DFT-PBEsol gives PdSr3P4 (Immm) a near-Fermi-level density of states (DOS, window half-width ≈ 0.4 eV) of 0.300 states/eV per atom.
r2SCAN+SOC predicts that Ga4Pd6Y (P-6m2) has a near-Fermi-level density of states (DOS, window half-width ≈ 0.4 eV) of 0.389 states/eV per atom.